Computed values

formula, symmetry, system, theory, remark, result
Ba₂SrFeO₆ (100) surface, "I4/m, no. 87", t_film = 8.8 Å, PET-OMat-S (machine-learned potential), -, γ_surf 0.92 J/m²
MnGaGe, "P4/nmm, no. 129", "Co substitutional on Mn, 1/8 substitution", DFT-LDA, doubtful: it includes the strain energy of another functional's geometry, substitution energy E_sub -0.41 eV
MgIn₈Bi₆, "R3̄, no. 148", "neutral vacancy on the In sublattice (11-fold site), 30-atom supercell, referenced to the pure elements", BEEF-vdW, doubtful: it includes the strain energy of another functional's geometry, formation enthalpy 0.00 eV
Ba₃Lu₂O₆ (101) surface, "I4/mmm, no. 139", t_film = 8.4 Å, HSE06 hybrid DFT, -, ionization potential 4.97 eV
LiMnF₄ (010) surface, "P2₁/c, no. 14", t_film = 7.0 Å, HSE06 hybrid DFT, -, E_vac − E_CBM 5.04 eV
Cd₃Hg₃SeTe₅, "P1, no. 1", "neutral vacancy on the Cd sublattice (site 3 of 3), 24-atom supercell, referenced to the pure elements", DFT-LDA, doubtful: it includes the strain energy of another functional's geometry, formation enthalpy 2.68 eV
ordered In₀.₆Al₀.₄P, "C2/m, no. 12", "Si substitutional on Al, 1/6 substitution", HSE06 hybrid DFT, "doubtful: the cells may differ in a second way, such as a distortion that only some of them made, so their differences needn't come from the stated change", electronic DOS in a window of about ±0.4 eV centered on the Fermi energy 0.175 states/eV per atom
Sn₃PtS₆Se₂, "P3m1, no. 156", "neutral Pt antisite on the S site (site 2 of 6), 36-atom supercell, referenced to the pure elements", r2SCAN+D3(BJ), -, formation enthalpy 1.45 eV